{"formula": "S1 Se3 Ta1 V1", "sg": "P3m1, no. 156", "xc": "BEEF-vdW", "electronic density of states near the Fermi level (within about 0.2 eV) [states/eV per atom]": 0.532, "spin polarization ratio near the Fermi energy [%]": 0.25, "maximum spin magnetic moment on a single atom [μB]": 0.818}